r²SCAN+rVV10 predicts that CsNa2CuO2 in I4/mmm has a density of 4.39 g/cc, a decomposition energy (negative if stable) of -8 meV per atom and a cohesive energy of 3.39 eV/atom.

r²SCAN+U gives FeCrF$_{6}$ in Imma, orthorhombic a net magnetic moment μ of 0.0 μ_B/atom.

In experiments on Sb2O5 (cubic), the cohesive energy is 4.0952 eV per atom (0 K). r²SCAN predicts that Sb$_{2}$O$_{5}$ (antimonic oxide) in C2/c, monoclinic has a density of 5.32 g/cc and a cohesive energy of 3.98 eV/atom.

r²SCAN+U+rVV10 gives K$_{3}$VO$_{3}$(OH) in P2$_{1}$/m, monoclinic a ΔE$_{f}$ of -2.0 eV/atom.

r²SCAN+U predicts that Ni3Al2F15 in Cm has an average volume per atom of 12 Å³/atom.

r²SCAN gives Gd$_{2}$Rh$_{6}$B in P4/mmm, tetragonal a ΔE$_{f}$ of -0.6 eV/atom.

HSE06 gives LaTaO$_{4}$ (lanthanum orthotantalate) in P2/c, monoclinic a computed energy band gap of 5.6 eV.

r²SCAN predicts that FeCo5Si2 in P4/mmm has an average volume per atom of 11 Å³/atom.

r²SCAN gives Mn$_{2}$FeCo$_{2}$ in I4/mmm, tetragonal a ΔE$_{f}$ of -0.2 eV/atom.

r²SCAN+U predicts that SrCrO$_{2}$ in Cmcm, orthorhombic has a net magnetic moment μ of 0.0 μ_B/atom.

r²SCAN+U predicts that Li$_{3}$V$_{2}$Si$_{2}$O$_{10}$ in Cm, monoclinic (remark: the magnetic order is undecided) has a maximum local magnetic moment of 0.71 μ_B, a spontaneous magnetization of 0.00 T and an energy of the lowest non-ferromagnetic order relative to the ferromagnetic state of -1 meV per magnetic atom.

r²SCAN predicts that AcPd2Bi in Fm-3m has an average volume per atom of 24 Å³/atom.

r²SCAN gives RbLiSiF6 in P312 an average volume per atom of 15 Å³/atom.

r²SCAN predicts that LiZn$_{3}$ in Pm$\bar{3}$m, cubic has a density of 6.02 g/cc, a decomposition energy (negative if stable) of 47 meV per atom, a cohesive energy of 1.62 eV/atom and a DOS(E$_{F}$) of 0.28 per eV per atom.

r²SCAN predicts that Pb$_{2}$PtI$_{6}$ in P2$_{1}$/c, monoclinic has a net magnetic moment μ of 0.0 μ_B/atom.

r²SCAN predicts that La2FeSb4 in P-4m2 has an average volume per atom of 29 Å³/atom.